{"formula": "CH2C(O)CHCC(C)CC(ads) → CHC(O)CHCC(C)CC(ads) + H(ads) on the Ru(10-11) surface", "xc": "harmonic transition-state theory on rev-vdW-DF2", "remark": "this method missed its lab check on barriers", "decadic logarithm of the forward rate coefficient in s⁻¹ at 200 °C": 8.4, "decadic logarithm of the forward rate coefficient in s⁻¹ at 300 °C": 9.2, "decadic logarithm of the forward rate coefficient in s⁻¹ at 400 °C": 9.8, "log10 of the reverse rate constant in s⁻¹ at 300 °C, per site at unit coverages": 7.5}
{"formula": "C6* ring-to-chain transformation on the Si-terminated (10-12) surface of TaSi2", "case": "chain-C6: a chain of bare carbon atoms, ring-C6: a ring of bare carbon atoms", "xc": "harmonic transition-state theory on RPBE//rev-vdW-DF2", "remark": "the surface itself rearranges", "decadic logarithm of the forward rate coefficient in s⁻¹ at 200 °C": 7.2, "decadic logarithm of the forward rate coefficient in s⁻¹ at 300 °C": 8.3, "decadic logarithm of the forward rate coefficient in s⁻¹ at 400 °C": 9.1, "log10 k_r (s⁻¹) for the reverse reaction at 300 °C": -0.1}
{"formula": "the reaction Al(CH3)2Cl* → Al(CH3)2* + Cl* on Al/Sc-terminated Al3Sc(111)", "xc": "harmonic transition-state theory on optB88-vdW//rev-vdW-DF2", "remark": "the same calculation in rev-vdW-DF2 missed its lab check on barriers; no saddle, as the path falls straight to the products", "decadic logarithm of the forward rate coefficient in s⁻¹ at 200 °C": 10.8, "decadic logarithm of the forward rate coefficient in s⁻¹ at 300 °C": 11.0, "decadic logarithm of the forward rate coefficient in s⁻¹ at 400 °C": 11.2, "log10 of the reverse rate constant in s⁻¹ at 300 °C, per site at unit coverages": 10.0, "log10 of the reactive sticking coefficient at 300 °C": 0.0}
{"formula": "surface step Ir(CH2CHCH2)(CO)3* + O* → Ir(CH2CCH2)(CO)3* + OH* on the (211) face of iridium", "xc": "harmonic transition-state theory on optB88-vdW//rev-vdW-DF2", "remark": "the same calculation in rev-vdW-DF2 missed its lab check on barriers; the barrier may be far too high, as the path may not begin at the reactant's lowest pose; probably too high; only an estimate, as no saddle converged", "log₁₀(k_1/s⁻¹), forward step, per site with θ = 1 for each adsorbed reactant, T = 200 °C": 7.1, "log₁₀(k_1/s⁻¹), forward step, per site with θ = 1 for each adsorbed reactant, T = 300 °C": 8.4, "log₁₀(k_1/s⁻¹), forward step, per site with θ = 1 for each adsorbed reactant, T = 400 °C": 9.3, "log10 of the reverse rate constant in s⁻¹ at 300 °C, per site at unit coverages": 0.8}
{"formula": "reaction MoH2Cp2* → MoH2(Cp)* + (Cp)* on Mo(110) precovered with 4.6 NH per nm²", "case": "A = 1.75 nm²", "xc": "harmonic transition-state theory on RPBE//rev-vdW-DF2", "remark": "may be too fast, as any rise to the separated fragments isn't counted", "decadic logarithm of the forward rate coefficient in s⁻¹ at 200 °C": 10.9, "decadic logarithm of the forward rate coefficient in s⁻¹ at 300 °C": 11.3, "decadic logarithm of the forward rate coefficient in s⁻¹ at 400 °C": 11.5, "base-10 logarithm of the reaction probability per incident gas molecule at 300 °C, if not blocked by the layer": 0.0}
{"formula": "the reaction SiCl2CH3* → CH3* + SiCl2* on Ru/Si-terminated CsCl-type RuSi(110)", "xc": "harmonic transition-state theory on rev-vdW-DF2", "remark": "this method missed its lab check on barriers", "decadic logarithm of the forward rate coefficient in s⁻¹ at 200 °C": 0.4, "decadic logarithm of the forward rate coefficient in s⁻¹ at 300 °C": 2.5, "decadic logarithm of the forward rate coefficient in s⁻¹ at 400 °C": 3.9, "log10 of the reverse rate constant in s⁻¹ at 300 °C, per site at unit coverages": 8.4}
{"formula": "surface reaction CHCOH_ads → CHCO_ads + H_ads on single-crystal Co(0001)", "xc": "harmonic transition-state theory on RPBE//rev-vdW-DF2", "decadic logarithm of the forward rate coefficient in s⁻¹ at 200 °C": 3.8, "decadic logarithm of the forward rate coefficient in s⁻¹ at 300 °C": 5.5, "decadic logarithm of the forward rate coefficient in s⁻¹ at 400 °C": 6.7, "log10 of the reverse rate constant in s⁻¹ at 300 °C, per site at unit coverages": 2.9, "log10 of the reactive sticking coefficient at 300 °C": 0.0}
{"formula": "SiH2Cl* → SiH2* + Cl* on Ni/Si-terminated NiSi(111)", "xc": "harmonic transition-state theory on optB88-vdW//rev-vdW-DF2", "remark": "the same calculation in rev-vdW-DF2 missed its lab check on barriers", "decadic logarithm of the forward rate coefficient in s⁻¹ at 200 °C": 7.8, "decadic logarithm of the forward rate coefficient in s⁻¹ at 300 °C": 8.6, "decadic logarithm of the forward rate coefficient in s⁻¹ at 400 °C": 9.2, "log10 of the reverse rate constant in s⁻¹ at 300 °C, per site at unit coverages": 4.8}
{"formula": "the reaction CH2C(O)CHC(C)O* → CHC(O)CHC(C)O* + H* on Rh(211)", "xc": "harmonic transition-state theory on r2SCAN+rVV10//rev-vdW-DF2", "remark": "the same calculation in rev-vdW-DF2 missed its lab check on barriers; the slab's lower magnetic state isn't used", "decadic logarithm of the forward rate coefficient in s⁻¹ at 200 °C": 5.4, "decadic logarithm of the forward rate coefficient in s⁻¹ at 300 °C": 6.7, "decadic logarithm of the forward rate coefficient in s⁻¹ at 400 °C": 7.7, "log10 of the reverse rate constant in s⁻¹ at 300 °C, per site at unit coverages": 6.3}
{"formula": "reaction Co(iPr-amd)2* → Co(CH3CH(CH3)NC(CH2)NCH(CH3)CH3)(iPr-amd)* + H* on Si-terminated CoSi2(111) precovered with 5.4 Cl per nm²", "case": "1.49 nm² cell, iPr-amd: N,N'-diisopropylacetamidinate", "xc": "harmonic transition-state theory on r2SCAN+rVV10//rev-vdW-DF2", "remark": "the same calculation in rev-vdW-DF2 missed its lab check on clean surfaces' barriers; includes a transfer of charge that depends on the cell, and is probably overstated; may be too fast, as any rise to the separated fragments isn't counted; may be bound too weakly, as this method favours another spin", "decadic logarithm of the forward rate coefficient in s⁻¹ at 200 °C": -1.3, "decadic logarithm of the forward rate coefficient in s⁻¹ at 300 °C": 1.0, "decadic logarithm of the forward rate coefficient in s⁻¹ at 400 °C": 2.6}
{"formula": "the reaction Mo(NH2)Br2* → Mo(NH)Br2* + H* on Mo/N-terminated β-Mo2N(001)", "xc": "harmonic transition-state theory on r2SCAN+rVV10//rev-vdW-DF2", "remark": "the same calculation in rev-vdW-DF2 missed its lab check on barriers", "decadic logarithm of the forward rate coefficient in s⁻¹ at 200 °C": -1.4, "decadic logarithm of the forward rate coefficient in s⁻¹ at 300 °C": 1.2, "decadic logarithm of the forward rate coefficient in s⁻¹ at 400 °C": 3.1, "log10 of the reverse rate constant in s⁻¹ at 300 °C, per site at unit coverages": -0.2}
{"formula": "dissociation of adsorbed SiH2N(CH3)2 into adsorbed N(CH3)2 and SiH2 on Si-terminated ZrSi2(021) (lattice parameters c < a < b)", "xc": "harmonic transition-state theory on optB88-vdW//rev-vdW-DF2", "remark": "the same calculation in rev-vdW-DF2 missed its lab check on barriers", "decadic logarithm of the forward rate coefficient in s⁻¹ at 200 °C": 6.6, "decadic logarithm of the forward rate coefficient in s⁻¹ at 300 °C": 7.5, "decadic logarithm of the forward rate coefficient in s⁻¹ at 400 °C": 8.1, "log10 of the reverse rate constant in s⁻¹ at 300 °C, per site at unit coverages": 4.2}